{"formula": "CrVO3(OH)", "sg": "P21", "xc": "r2SCAN+U+rVV10", "maximum magnetic moment on an individual atom [Bohr magnetons]": 2.38, "spontaneous magnetization [T]": 0.77, "lowest energy among non-FM spin configurations, referenced to FM [meV per magnetic atom]": 14.8}
{"formula": "Tl2WCl6", "sg": "I4/mmm, no. 139", "xc": "r²SCAN", "maximum magnetic moment on an individual atom [Bohr magnetons]": 1.16, "spontaneous magnetization [T]": 0.00, "lowest energy among non-FM spin configurations, referenced to FM [meV per magnetic atom]": -13}
{"formula": "Rb2CoI4", "sg": "P21/m", "xc": "r2SCAN+U", "maximum magnetic moment on an individual atom [Bohr magnetons]": 2.59, "spontaneous magnetization [T]": 0.00, "lowest energy among non-FM spin configurations, referenced to FM [meV per magnetic atom]": -1}
{"formula": "hexagonal tungsten bronze FeF3", "experimental value": "FeF3 (R-3c): saturation magnetisation = 0.004 T (300 K, weak net moment of antiferromagnet); FeF3 (pyrochlore, Fd-3m): ordered moment = 3.32 μB (for Fe, neutron diffraction)", "xc": "r2SCAN+U", "maximum magnetic moment on an individual atom [Bohr magnetons]": 4.10, "spontaneous magnetization [T]": 0.00, "lowest energy among non-FM spin configurations, referenced to FM [meV per magnetic atom]": -109}
{"formula": "CoFeO(PO4)", "sg": "C2/c, no. 15", "xc": "HSE", "maximum magnetic moment on an individual atom [Bohr magnetons]": 4.00, "spontaneous magnetization [T]": 0.00, "lowest energy among non-FM spin configurations, referenced to FM [meV per magnetic atom]": -65}
{"formula": "Ba2NiRuO6", "sg": "Fm-3m, no. 225", "xc": "r²SCAN", "maximum magnetic moment on an individual atom [Bohr magnetons]": 1.68, "spontaneous magnetization [T]": 0.36, "abs(P(EF)) [%]": 100, "lowest energy among non-FM spin configurations, referenced to FM [meV per magnetic atom]": 12}
{"formula": "FrCrF4", "sg": "P-62m, no. 189", "xc": "r2SCAN+U+rVV10", "maximum magnetic moment on an individual atom [Bohr magnetons]": 2.35, "spontaneous magnetization [T]": 0.00, "lowest energy among non-FM spin configurations, referenced to FM [meV per magnetic atom]": -17}
{"formula": "Mg2FeTcO6", "sg": "R3, no. 146", "xc": "r2SCAN+U", "maximum magnetic moment on an individual atom [Bohr magnetons]": 3.87, "spontaneous magnetization [T]": 0.34, "abs(P(EF)) [%]": 100, "lowest energy among non-FM spin configurations, referenced to FM [meV per magnetic atom]": -140.1}
{"formula": "Ba4Mn3N6", "sg": "Pbcn, no. 60", "xc": "r²SCAN", "maximum magnetic moment on an individual atom [Bohr magnetons]": 3.14, "spontaneous magnetization [T]": 0.00}
{"formula": "MnFeGaO4", "sg": "Cm, no. 8", "experimental value": "MnFeGaO4 (spinel, Fd-3m): saturation moment per atom = 0.119 μB (quenched)", "xc": "r2SCAN+U", "maximum magnetic moment on an individual atom [Bohr magnetons]": 4.13, "spontaneous magnetization [T]": 0.00, "lowest energy among non-FM spin configurations, referenced to FM [meV per magnetic atom]": -123}
{"formula": "Ti2FeNi", "sg": "Fm-3m, no. 225", "xc": "r²SCAN", "maximum magnetic moment on an individual atom [Bohr magnetons]": 1.59, "spontaneous magnetization [T]": 0.23, "abs(P(EF)) [%]": 22, "lowest energy among non-FM spin configurations, referenced to FM [meV per magnetic atom]": 15}
{"formula": "LaAc2MnO", "sg": "P4/mmm", "xc": "r²SCAN", "remark": "the magnetic order is undecided", "maximum magnetic moment on an individual atom [Bohr magnetons]": 4.75, "spontaneous magnetization [T]": 0.32, "abs(P(EF)) [%]": 1, "lowest energy among non-FM spin configurations, referenced to FM [meV per magnetic atom]": 4}
{"formula": "HgMnO3", "sg": "R-3c, no. 167", "xc": "GGA-PBE", "maximum magnetic moment on an individual atom [Bohr magnetons]": 2.36, "spontaneous magnetization [T]": 0.00, "lowest energy among non-FM spin configurations, referenced to FM [meV per magnetic atom]": -32}
{"formula": "V2O3", "sg": "C2/c", "experimental value": "ordered moment = 1.2 μB (monoclinic, for V, low-temperature insulating phase)", "xc": "r²SCAN", "maximum magnetic moment on an individual atom [Bohr magnetons]": 1.42, "abs(P(EF)) [%]": 0.0}
{"formula": "NH4FeF4", "sg": "I-4c2", "xc": "r²SCAN", "maximum magnetic moment on an individual atom [Bohr magnetons]": 3.96, "spontaneous magnetization [T]": 0.00, "lowest energy among non-FM spin configurations, referenced to FM [meV per magnetic atom]": -131}
{"formula": "Eu3Bi2Te2S4", "sg": "R-3m, no. 166", "xc": "r2SCAN+rVV10", "remark": "the magnetic order is undecided", "maximum magnetic moment on an individual atom [Bohr magnetons]": 6.80, "spontaneous magnetization [T]": 0.79, "abs(P(EF)) [%]": 97, "lowest energy among non-FM spin configurations, referenced to FM [meV per magnetic atom]": 0.0}
{"formula": "CoPt2Zn", "sg": "P4/mmm, no. 123", "xc": "r²SCAN", "maximum magnetic moment on an individual atom [Bohr magnetons]": 2.18, "spontaneous magnetization [T]": 0.00, "abs(P(EF)) [%]": 0.0, "lowest energy among non-FM spin configurations, referenced to FM [meV per magnetic atom]": -105}
{"formula": "Cs5CuNi2O8", "sg": "Immm", "xc": "r2SCAN+U", "maximum magnetic moment on an individual atom [Bohr magnetons]": 1.91, "spontaneous magnetization [T]": 0.00, "lowest energy among non-FM spin configurations, referenced to FM [meV per magnetic atom]": -25}
{"formula": "K2CoS2", "sg": "Ibam, no. 72", "xc": "r²SCAN", "maximum magnetic moment on an individual atom [Bohr magnetons]": 2.25, "spontaneous magnetization [T]": 0.00, "lowest energy among non-FM spin configurations, referenced to FM [meV per magnetic atom]": -112}
{"formula": "Na5Mn6Sb4As2", "sg": "Cm, no. 8", "xc": "r²SCAN", "maximum magnetic moment on an individual atom [Bohr magnetons]": 4.08, "spontaneous magnetization [T]": 0.00, "abs(P(EF)) [%]": 0.0, "lowest energy among non-FM spin configurations, referenced to FM [meV per magnetic atom]": -278}
{"formula": "NeFe2F6", "sg": "Fm-3m, no. 225", "xc": "r2SCAN+U", "maximum magnetic moment on an individual atom [Bohr magnetons]": 4.08, "spontaneous magnetization [T]": 0.00, "lowest energy among non-FM spin configurations, referenced to FM [meV per magnetic atom]": -171}
{"formula": "Na2LiAgF6", "sg": "Fm-3m, no. 225", "xc": "r²SCAN", "maximum magnetic moment on an individual atom [Bohr magnetons]": 0.97, "spontaneous magnetization [T]": 0.00, "lowest energy among non-FM spin configurations, referenced to FM [meV per magnetic atom]": -15}
{"formula": "Ti4CrMn6Fe", "sg": "R-3m, no. 166", "xc": "r²SCAN", "maximum magnetic moment on an individual atom [Bohr magnetons]": 2.58, "spontaneous magnetization [T]": 0.67, "abs(P(EF)) [%]": 10}
{"formula": "NaLiNi2F6", "sg": "R3", "xc": "r2SCAN+U", "maximum magnetic moment on an individual atom [Bohr magnetons]": 1.74, "spontaneous magnetization [T]": 0.00, "lowest energy among non-FM spin configurations, referenced to FM [meV per magnetic atom]": -31}